formula; space group; functional; magnetic moment per atom [Bohr magnetons per atom]
Mn2YSi2; Fmmm, no. 69; HISS; 1.6